Calculated properties

We ran HSE06 hybrid DFT on Sn<sub>2</sub>In<sub>7</sub> (space group P-31m) ((11-20)-plane biaxial strain: -0.8%) and found that its energy relative to the unstrained cell is 0.644 meV/atom and its mean in-plane stress, positive in tension is -0.574 GPa.
When spinel CdAl2O4 (space group Fd-3m) (+4.5% shear strain between [110] and [001]) is calculated with MACE-MPA-0 (machine-learned potential), the energy relative to the unstrained cell is 7.267 meV/atom and the shear stress is 4.795 GPa.
When Ag<sub>4</sub>S<sub>3</sub>O<sub>3</sub> (space group P1) ((100)-plane biaxial strain: +1%) is calculated with r2SCAN meta-GGA, the energy relative to the unstrained cell is 0.784 meV/atom and the mean in-plane stress, positive in tension is 0.754 GPa.
When CdAs2 (space group I4122) (-0.75% uniaxial strain along [110]) is calculated with r2SCAN meta-GGA, the energy relative to the unstrained cell is 0.302 meV/atom and the uniaxial stress, positive in tension is -0.511 GPa.